- monoclinic GaInO₄Zn in P2/m, #10, vacant Ga site adjacent to a Sn dopant on an In site, Ga and Zn ordered in rows, charge -1, spin 1/2, on the In site with 6 O at a mean 2.19 Å, about C1 symmetry, nucleus: Zn with 4 O at 1.95 to 2.01 Å, 1.98 Å from the atom with the most spin: DD-PBE0 on HSE06 geometries net unpaired spin inside the atomic Voronoi polyhedron 0.008 electrons
- copper (111) (clean starting surface, added hydrogen coverage 6.1 nm⁻²), recoil ejection of H from the surface, momentum imparted along the outward normal to the topmost atom, H, held to the surface by 3 H-Cu bonds, 0.66 nm² surface cell at 0 K: r²SCAN molecular dynamics (remark: this method missed its lab check on differences between elements' cohesive energies; from the kinematics of one elastic head-on hit from behind, so not a sputtering threshold) lowest helium-ion bombardment energy capable of producing the threshold recoil 4.28 eV, lowest neon-ion bombardment energy capable of producing the threshold recoil 15.2 eV, lowest argon-ion bombardment energy capable of producing the threshold recoil 28.6 eV, lowest krypton-ion bombardment energy capable of producing the threshold recoil 58.5 eV, lowest xenon-ion bombardment energy capable of producing the threshold recoil 90.9 eV, electron energy Ee required to produce the threshold recoil in a head-on elastic collision 1.26 keV
- (0001) surface of graphite, one impact of a neutral 5 eV Ar atom, incidence angle 60° from the surface normal, impact parameters 1.38 and 1.31 Å to two top-layer C atoms, slab at 0 K, at peak force on the projectile: r²SCAN molecular dynamics (remark: the total energy wasn't well conserved; one trajectory, not a mean) E_kin of the projectile 3.79 eV
- methylated amorphous SiO2 (a model of SiOCH), with 2.8 Si-CH3 and 1.4 OH per nm², reaction OH* + aniline → NHPh* + H2O, 1.45 nm² cell, gas at 10 Pa: transition-state theory on optB88-vdW//r²SCAN+rVV10 (remark: r2SCAN+rVV10 missed its lab check on sticking probabilities; one patch of a glass that a learned potential made; the slab may have a lower form; with estimated vibrations) log10 of the net rate per site in s⁻¹ at 150 °C, ignoring competing reactions -9.5, log10 of the net rate per site in s⁻¹ at 250 °C, ignoring competing reactions -8.0, log10 of the net rate per site in s⁻¹ at 350 °C, ignoring competing reactions -6.9, log10 of the net rate per site in s⁻¹ at 450 °C, ignoring competing reactions -6.2
- B2 NiAl in Pm-3m, Zr on Ni's site: PBEsol (remark: not checked against measurements) defect relaxation volume 16.3 Å3, biaxial strain coefficient of the formation energy, (001) plane, tensile strain positive -122 meV/%, ∂E_form/∂ε for [100] uniaxial loading with free lateral relaxation, tensile strain positive -37 meV/%
- gas-phase reaction Ti(OMe)4(NCMe) → Ti(OMe)4 + MeCN, NCMe: acetonitrile: ωB97M(2)//PBE0-D3(BJ) (remark: not checked against measurements; a ligand is only loosely held) bond dissociation enthalpy, ΔH_298 22.5 kJ/mol
- gaseous MoF5(OH)⁻, doublet, anion of: pentafluoro(hydroxo)molybdenum: ωB97X-D3(BJ) Mo partial atomic charge (Hirshfeld) 0.86 e, lowest F Hirshfeld atomic charge -0.34 e, max. Hirshfeld charge on one F atom -0.29 e, OH group charge (Hirshfeld) -0.26 e, Hirshfeld atomic spin population of molybdenum 0.81, minimum F atomic spin population (Hirshfeld) -0.01
- rearranged bare monoclinic HfO₂(001) after replacement of 2.8 O/nm² with 2 F each, reaction O(surface) + 2 HF(g) → 2 F(surface) + H2O(g), lateral cell area of 1.05 nm²: rev-vdW-DF2//r²SCAN+rVV10 (remark: not checked against measurements) mean reaction energy between zero coverage and this coverage -2.56 eV, mean energy change of the reaction on going from 0.9 nm⁻² to this coverage -2.41 eV
- tungstenite (S₂W) in P6₃/mmc, #194, Ti dopant on a W site, at the chemical-potential limit giving the lowest formation energy, Δμ(Ti) = -3.15 eV, Δμ(W) = -1.33 eV (elemental references): r²SCAN+rVV10 with HSE06 band edges (remark: not checked against measurements) E_form at the VBM (q = 0) 0.94 eV, E_form at the VBM (q = -1) 1.29 eV, E_form at the VBM (q = -2) 2.14 eV, formation energy with the Fermi level at midgap 0.50 eV
- adsorbed Cu3 cluster on fully passivated Si(100)-(2×1) with one Si–NH₂ and one Si–H bond per dimer and every NH₂ on the same side of the dimer row, unreacted adsorbed state: PBEsol (remark: the same calculation in r2SCAN+rVV10 missed its lab check; may include a change of the surface itself; an atom lies within the surface; rests on an intact structure that is metastable against reacting with the surface; the flat form may be barely stable, or a saddle) energy of the heaped or upright form less the flat-lying form 0.20 eV
- Ru(0001), with a quarter layer of O in hcp hollows (2×2), surface Ru atom (bonded to H and 9 Ru, and to B of the adsorbate; 1.2 Å below the adsorbate-free surface's top heavy atom) beside intact adsorbed B2H6, coverage 0.99 per nm²: PBEsol ΔSCF on r²SCAN+rVV10 geometries (remark: its lab check passed, but had no case like this; at best metastable, as a reacted form is lower) ruthenium 3d5/2 electron binding energy below the Fermi level after calibration against a single experimental peak 279.67 eV, Ru 3d5/2 core-level shift with respect to the substrate line -0.32 eV
- gas-phase reaction Hf(N(CH3)2)3Cp + SiH(NH2)3 → HfH(N(CH3)2)2Cp + Si(NH2)3(N(CH3)2), second reactant: a molecular model of a hydride on nitride; surface modeled: silicon nitride: ωB97X-D3(BJ) ΔSTS (298 K, 1 bar, singlet, step 1 of 2, vs. separated reactants) -218.6 J/(mol K), change in zero-point energy from the free reactants to the transition state of step 1 of 2 on the singlet surface 9.1 kJ/mol
- 1H-MoS₂ monolayer, free-standing, with two side-by-side S vacancies in the upper S plane and one Fe atom, at the highest point of the minimum-energy path through the sheet: r²SCAN+rVV10 deformation energy, E_def, of the 2D sheet 3.59 eV
- decomposition of chemisorbed or physisorbed HCHO to surface-bound HCO and H on Co/Si-terminated CoSi(100): harmonic transition-state theory on optB88-vdW//rev-vdW-DF2 (remark: the same calculation in rev-vdW-DF2 missed its lab check on barriers) log10 of the rate constant of the forward reaction in s⁻¹ at 200 °C 9.0, log10 of the rate constant of the forward reaction in s⁻¹ at 300 °C 9.7, log10 of the rate constant of the forward reaction in s⁻¹ at 400 °C 10.2, 300 °C reverse rate constant per site at unit coverages, log10(k/s⁻¹) 10.4, log10 of the reactive sticking probability at 300 °C 0.0
- bare W(110), Hf(NO3)4 adsorbed on a full inhibitor layer of acetic acid (bound by AcOH → C2H3O2* + ½ H2; 7.4 per nm²), less one molecule per cell,, 1.48 nm² cell: rev-vdW-DF2//r²SCAN+rVV10 (remark: not checked against measurements; the adsorbed precursor is ionized, so this holds only at about one per cell) adsorption energy for molecular (undissociated) adsorption, negative if favourable -1.04 eV
- reactant-side complex (gas-phase protolysis, TiCl₄ + HCOOH → Ti(HCOO)Cl₃ + HCl), singlet state: ωB97M-V//ωB97X-D3(BJ) (remark: not checked against measurements) enthalpy relative to the separated reactants at 298 K -36.9 kJ/mol
- gas-phase dissociative ionization e⁻ + Co(CO)2(NO)(CNMe) → Co(CO)(NO)(CNMe) + CO⁺ + 2 e⁻, CNMe: methyl isocyanide: ωB97M-V//ωB97X-D3(BJ) (remark: not checked against measurements; spin-contaminated) minimum energy thermochemically required for the reaction at 0 K 15.36 eV
- the first transition state in the aqueous cleavage of the In-P bond of InCl2(H2O)-PH2 (a cluster model of InP) by OH⁻, 3 further explicit waters, etchant at 1 mol/L, hydrolysis; at this point: 3 H transfers: ωB97M-V/SMD//B3LYP-D4 Wiberg bond index of the In–P bond to the leaving group 0.67, IAO charge on the central In atom 1.19 e, leaving-phosphorus IAO charge -0.07 e
- 4H-SiC in P63mc, P on Si's site next to interstitial H, on the hexagonal site of Si, net spin 1 μB at charge +1 and 0 μB at charge 0, in a metastable form at charge 0: HSE06 (remark: one charge is never the lowest (negative U); from an extrapolated curve; such barriers missed their lab check, and real ones can be far lower) classical electron trapping barrier from configuration-coordinate potential energy curves, defect charge +1 before capture 1.07 eV
- AlN(101̄0) fully covered with Al–NH₂ and N–H groups (one adsorbate per top-layer Al or N), band of the rock of NH2 bonded to Al (3 modes per cell) at the reacting site after the step N-H* + MoO2Cl2 → N-MoO2Cl* + HCl, lateral cell size 0.9 nm²: r²SCAN+rVV10 (remark: the product may have lower forms; less sure, as it couples to atoms that were held) fraction of the band's vibrational character from the assigned motion 76 %
- AlB2-type CaGa2 in P6/mmm, r2SCAN structure: PBEsol (remark: the lattice has imaginary phonons at 295 K in one or more functionals) areal ballistic conductance for transport normal to the (0001) plane 0.491 ×10¹⁵ S/m², areal ballistic conductance for transport normal to the (101̄0) plane 0.465 ×10¹⁵ S/m², areal ballistic conductance for transport normal to the (112̄0) plane 0.467 ×10¹⁵ S/m², areal ballistic conductance for transport normal to the (101̄1) plane 0.480 ×10¹⁵ S/m²
- isolated neutral I–Au atom pair, energetically lowest electronic state obtained: scalar-relativistic r²SCAN energy separation of the two lowest-lying electronic configurations found at an internuclear distance of 0.45 Å 0.20 eV, energy separation of the two lowest-lying electronic configurations found at an internuclear distance of 0.5 Å 0.03 eV, energy separation of the two lowest-lying electronic configurations found at an internuclear distance of 0.6 Å 0.04 eV, energy separation of the two lowest-lying electronic configurations found at an internuclear distance of 0.7 Å 0.54 eV, energy separation of the two lowest-lying electronic configurations found at an internuclear distance of 0.8 Å 0.06 eV, energy separation of the two lowest-lying electronic configurations found at an internuclear distance of 0.9 Å 0.71 eV
- gas-phase NH₂⁺ formation via e⁻ + GeF(NH₂) → GeF + NH₂⁺ + 2e⁻: PBE0-D3(BJ)//ωB97X-D3(BJ) (remark: not checked against measurements) minimum energy thermochemically required for the reaction at 0 K 14.88 eV
- α-AlF₃(112̄0), reaction Al(hfac)2* + F* → Al vacancy + AlF(hfac)2(g) at a top Al atom (originally bonded to 5 F), lateral cell area of 1.39 nm²: ωB97M-V//r²SCAN+rVV10 (remark: not checked against measurements; a state may be metastable) energy cost of releasing the etch product from the surface into the gas phase 4.90 eV
- initially bare Ge(100), with buckled dimers (p(2×2)), after adsorbing 12.5 Cl per nm², 1.28 nm² cell: r²SCAN+rVV10 (remark: a rebuilt layer, which a real surface needn't reach; from a provisional projection) average back-bond ICOHP to Ge before surface modification (bonds that stay intact, surface Ge that receives 1 added Cl) -4.83 eV, average back-bond ICOHP to Ge after surface modification (unbroken bonds, surface Ge with 1 added Cl) -5.11 eV
- non-crystalline In–Ga–Zn oxide with [In]:[Ga]:[Zn] = 4:1:1, O atom (bonded to 1 In, 2 Ga and 1 Zn; 3.55 Å from the defect) at an O vacancy (charge +2; the missing O was bonded to 2 In and 2 Zn; nearest metals In at 2.0 Å, Zn at 2.4 Å, In at 2.7 Å, Zn at 2.8 Å and In at 3.4 Å): HSE06 on r²SCAN geometries (remark: such values missed their lab check; a learned potential made the glass; includes a lasting rearrangement of the glass) ¹⁷O quadrupole coupling constant (C_Q) 5.16 MHz
- gaseous SiMe2Cl2, name: dichlorodimethylsilane: B2GP-PLYP-D3(BJ)//ωB97X-D3(BJ) (remark: the ion is at best metastable) adiabatic electron affinity Eea -0.18 eV
- isolated neutral He–Hf atom pair, energetically lowest electronic state obtained: scalar-relativistic r²SCAN ε_HOMO(R = 1.4 Å) -4.05 eV, ε_HOMO(R = 1.5 Å) -4.00 eV, ε_HOMO(R = 1.6 Å) -3.96 eV, ε_HOMO(R = 1.8 Å) -3.88 eV, ε_HOMO(R = 2 Å) -3.81 eV, ε_HOMO(R = 2.2 Å) -3.75 eV
- chain-C6 adsorbed on Ni-terminated δ-Ni2Si(100) (axes b < a < c), chain-C6: a chain of bare carbon atoms: rev-vdW-DF2 shortest C-Ni distance (adsorbate C, surface Ni) 1.83 Å, shortest C-Si distance (adsorbate C, surface Si) 1.99 Å, largest C-C bond length inside the adsorbate 1.34 Å
- transfer of one CH₃C(CH₂)CH₃ ligand from adsorbed Rh(CH₃C(CH₂)CH₃)(PF₃)₂ onto the Al/Rh-terminated RhAl(110) surface to leave adsorbed Rh(PF₃)₂: optB88-vdW//rev-vdW-DF2 (remark: the same calculation in rev-vdW-DF2 missed its lab check; a bond is so stretched that an adsorbate may be little more than its pieces; no saddle was found on the path) ΔE_max of the proposed path vs. adsorbed reactant 0.00 eV
- (Al, F)-codoped TiO₂ in the α-PbO₂ structure (2 Al_Ti + 2 F_O in 8 f.u.), most favorable arrangement found, P1 symmetry, no external stress: r²SCAN+rVV10 (remark: not checked against measurements; the α-PbO2-type cell's phonons weren't tested) min(a, b, c) 4.485 Å, length of the intermediate cell axis 4.861 Å, length of the longest cell axis 5.447 Å, V/f.u. 29.68 Å3, largest deviation of an atom from its ideal position 0.18 Å
- electron-impact dissociative attachment of InF(OH) gas forming In(OH) and F⁻: PBE0-D3(BJ)//ωB97X-D3(BJ) (remark: not checked against measurements) minimum energy thermochemically required for the reaction at 0 K -0.39 eV